Computed values

compound  symmetry  method  result
FeCoGaAl  Pmmm  r2SCAN  energy of formation -0.21 eV per atom
Cs2Cu2IrO6  R-3m  r2SCAN+U  plasma frequency 2.01 eV; rms Fermi velocity 2.75 ×10⁵ m/s; resistivity times mean free path 36.2 ×10⁻¹⁶ Ω m²; lowest plasma frequency 0.51 eV; highest plasma frequency 2.43 eV; resistivity times mean free path along best axis 25.0 ×10⁻¹⁶ Ω m²
Sr3AgSbO6  R-3c  HSE06  calculated band gap 3.50 eV
AcPaNi2Si2  P-3m1  r2SCAN  interband ε2 (0.5 eV) 52; interband ε2 (0.75 eV) 36; interband ε2 (1 eV) 30; interband ε2 (1.25 eV) 23; interband ε2 (1.5 eV) 22; interband ε2 (2 eV) 21
SrMg9In3  C2/m  r2SCAN  electrons outside the atoms per formula unit 0.72
La2Mg15In2  R-3m  r2SCAN  plasma frequency 2.89 eV; rms Fermi velocity 5.09 ×10⁵ m/s; resistivity times mean free path 31.9 ×10⁻¹⁶ Ω m²
Mg8Pd2Zn  C2/m  r2SCAN  electrons per atom (filled shells, Pd 4d) 9.7; band centre from the Fermi level (filled shells, Pd 4d) -3.31 eV; electrons per atom (filled shells, Zn 3d) 10; band centre from the Fermi level (filled shells, Zn 3d) -7.46 eV
Cr3Se4  P-3m1  r2SCAN+rVV10  permittivity at 633 nm (ε1) 4.9; permittivity at 633 nm (ε2) 6.3
RbF·H2O  Pnma  r2SCAN  field gradient Vzz (Rb) 2.51 ×10²¹ V/m²; field gradient's asymmetry (Rb) 0.10; quadrupole coupling size (Rb) 8.10 MHz; highest NQR line (Rb) 4.06 MHz; field gradient Vzz (O) -12.0 ×10²¹ V/m²; field gradient's asymmetry (O) 0.90
Sc7In  Fm-3m  r2SCAN  elastic constant (C11) 81.6 GPa; elastic constant (C12) 46.1 GPa; elastic constant (C44) 52.8 GPa
La2ZnScSe5  Cmc21  r2SCAN  nearest neighbours (Zn–Se) 2.39 Å; nearest neighbours (Sc–Se) 2.71 Å; nearest neighbours (La–Se) 3.05 Å
Y3RuBi  P21/m  r2SCAN+rVV10  magnetisation 0.016 T; spin polarisation at Fermi level 0.0 %